{"compound": "Ca2CoPoO6", "space_group": "P2_1/c, #14", "method": "r2SCAN+U", "formation energy [eV/atom]": -2.03}